SevenNet-0 (machine-learned potential) predicts that Li2PdPbO4 (I-4m2, No. 119) has a min. optical phonon freq. at Γ (imag. as negative) of -46.91 cm^-1.
PET-OMat-S (machine-learned potential) gives InBNP (R3m, No. 160) a min. optical phonon freq. at Γ (imag. as negative) of 137.6 cm^-1.
SevenNet-0 (machine-learned potential) predicts that MgBeO2 (P3m1, No. 156) has a min. optical phonon freq. at Γ (imag. as negative) of 210.2 cm^-1.
MACE-MPA-0 (machine-learned potential) predicts that Ca3SrNb2O9 (P-3m1, No. 164) has a min. optical phonon freq. at Γ (imag. as negative) of -232.5 cm^-1.
rigid-ion Morse (force field) gives TiSiO4 (Cmmm) (-0.75% biaxial strain in the (010) plane) a min. optical phonon freq. at Γ (imag. as negative) of 91.14 cm^-1.
r²SCAN gives anti-CdCl2-type Cs2O (-1.2% biaxial strain parallel to (0001)) a min. optical phonon freq. at Γ (imag. as negative) of 50.44 cm^-1, an average high-frequency dielectric constant of 4.092 and a polarization-averaged long-wavelength refractive index of 2.023.
PET-OMat-S (machine-learned potential) predicts that SnGeTe2 (P4/mmm) (-1% biaxial strain in the (100) plane) has a min. optical phonon freq. at Γ (imag. as negative) of -102.5 cm^-1.
MACE-MPA-0 (machine-learned potential) predicts that CoCuSn8 (C222, No. 21) has a min. optical phonon freq. at Γ (imag. as negative) of 39.89 cm^-1.
MACE-MPA-0 (machine-learned potential) predicts that Li2PbO2 (C2/c, No. 15) has a min. optical phonon freq. at Γ (imag. as negative) of -130.0 cm^-1.
PET-MAD-S 1.6 (machine-learned potential) predicts that Li2ClI (P3m1, No. 156) has a min. optical phonon freq. at Γ (imag. as negative) of 59.44 cm^-1.
r²SCAN predicts that Ga2Al2PAs3 (P-4m2) (+0.5% biaxial strain in the (001) plane) has a min. optical phonon freq. at Γ (imag. as negative) of 76.86 cm^-1, an average high-frequency dielectric constant of 9.398 and a polarization-averaged long-wavelength refractive index of 3.066.
WC predicts that rutile GeO2 (P4_2/mnm, No. 136) (under uniaxial strain of +0.8% in the [100] direction) has a min. optical phonon freq. at Γ (imag. as negative) of 111.6 cm^-1.